Computed values

missing O atom with added F near the SiO2/Si(001) interface (model 3), d_int = 0.3 Å (in Si, from interface #1) | r²SCAN (remark: one site in one model; not checked against measurements) | binding energy (positive if bound) relative to interstitial F 8.1 Å into the Si (Fermi level at the VBM of Si): 1.84 eV | binding energy (positive if bound) relative to interstitial F 8.1 Å into the Si (Fermi level at mid-gap of Si): 1.84 eV | binding energy (positive if bound) relative to interstitial F 8.1 Å into the Si (Fermi level at the CBM of Si): 1.80 eV
ZrSi2 (Cmcm), F at a vacancy trap on the Si sublattice, symmetry-distinct Si site of lowest energy, 2 F–Zr and 3 F–Si contacts, vacancy creation included, F via conversion of HF to H2, elemental Si reservoir | r²SCAN (remark: not checked against measurements) | solution energy (without zero-point energy): 0.84 eV | solution energy (with zero-point energy): 0.77 eV
alpha-cristobalite SiO2 (101) surface carrying 4.9 × 10¹⁴ single silanols/cm², band of the O-H stretch of weakly hydrogen-bonded OH bonded to Si (the highest in wavenumber of 3 such; one mode per cell) at the reacting site after the step Hf-O-H* + TiCl4 → Hf-O-TiCl3* + HCl (earlier: HfCl4 binds at O-H and loses Cl as HCl, then H2O replaces the grafted group's Cl with OH, releasing HCl (three times)), cell area 1.6 nm² | r²SCAN+rVV10 (remark: the product may have lower forms) | mean length of the stretching bonds: 0.964 Å | Cartesian force constant between the bond's two atoms (along the bond): 49.1 eV/Å² | hydrogen-bond length from H to O: 2.58 Å
AlN, Ag_Al center, charge +1, spin 3/2, about C3v symmetry, nucleus: Al with 4 N at 1.88 to 1.89 Å, 3.14 Å from the atom with the most spin, mean of 3 alike | HSE06 (remark: the isotropic part lacks core polarization) | principal ²⁷Al hyperfine value (smallest in size): -3.72 MHz | principal ²⁷Al hyperfine value (middle in size): -4.68 MHz | principal ²⁷Al hyperfine value (largest in size): -5.05 MHz